First-principles data

| Crystal | System | Functional | Remark | Dissociation energy at 0 K [eV] |
|---|---|---|---|---|
| gas-phase elimination of an atomic hydrogen anion from AlHCl2⁻ to leave AlCl2 | - | ωB97M-V//ωB97X-D3(BJ) | not checked against measurements | 3.68 |
| gas-phase dissociation guan⁺ (rearranged) → (CH3)2CHNC(N(CH3)2)NC(CH3)2 + H⁺ | parent molecule: the neutral radical of the N,N'-diisopropyl-2-dimethylamidoguanidinato ligand | ωB97M-V//ωB97X-D3(BJ) | not checked against measurements | 9.12 |
| the gas-phase dissociation Si(NEt2)⁻ → Si⁻ + NEt2 | - | ωB97M-V//ωB97X-D3(BJ) | not checked against measurements; a ground state's spin is unsure; more diffuse functions might bind the anion more | 2.67 |
| gas-phase dissociation YH(OEt)2⁺ → Y(OEt)2⁺ + H | - | ωB97M-V//ωB97X-D3(BJ) | not checked against measurements | 0.07 |